DFT results

| crystal | space group | case | method | largest single-site spin moment (m_max) [μB] |
|---|---|---|---|---|
| Mn3Bi4O6F6 | I-43m | - | PBE+U | 4.640 |
| cubic Mn2Ta2O7 | Fd-3m | magnetic ordering: ferromagnetic | LDA | 4.468 |
| orthorhombic CsPdCoF5 | Imma | - | PBE+U | 2.780 |
| orthorhombic CsRbFeO2 | P212121 | - | PBE+U | 3.650 |